Simulation summary

Q: What does transition-state theory on r2SCAN-D4//PBE0-D3(BJ) give for the gas-phase reaction Sn(OEt)4 + NH3 → Sn(NH2)(OEt)3 + EtOH (remark: not checked against measurements; the saddle lies below the separated products; the barrier from the reactants' complex may be much higher)?
A: The lg(k′/s⁻¹) at 200 °C and 100 Pa coreactant partial pressure, pseudo-first-order is 2.1, the lg(k′/s⁻¹) at 300 °C and 100 Pa coreactant partial pressure, pseudo-first-order is 2.1 and the lg(k′/s⁻¹) at 400 °C and 100 Pa coreactant partial pressure, pseudo-first-order is 2.2.

Q: What does r2SCAN-D4/SMD//B3LYP-D4 with no outer waters give for the aqueous conversion of [Cd(C3H4N2)(H2O)5]²⁺ (octahedral, singlet, ligand bound by 1 ring N, protonated at ring N) to [Cd(C3H4N2)(H2O)4]²⁺ (trigonal bipyramidal, singlet, ligand bound by 1 ring N, protonated at ring N) (balanced by liquid water; ligand, in any protonation state: pyrazole) (remark: not checked against measurements)?
A: The ΔG° at 25 °C is 11.3 kJ/mol.

Q: What does DFT (LDA) give for ZrO2 with the monoclinic P21/c structure and dual cation substitution by La (3.12%) and Ta (3.12%) (relaxed lattice parameters and positions (zero stress), one Zr30LaTaO64 SQS, no configurational averaging)?
A: The εr^S (static, mean) is 20.1, the minimum principal value of the static relative permittivity tensor at fixed strain is 16.3, the intermediate principal static κ at fixed strain is 21.0 and the highest principal component of the static clamped-strain permittivity is 23.0.

Q: What does harmonic transition-state theory on RPBE//rev-vdW-DF2 give for CH3Br(ads) → CH3(ads) + Br(ads) on Si-terminated C54-phase TiSi2(111) (remark: the reactant is unbound in this method, so this means little)?
A: The log10(kf/s⁻¹) at 200 °C is 5.2, the log10(kf/s⁻¹) at 300 °C is 6.6 and the log10(kf/s⁻¹) at 400 °C is 7.5.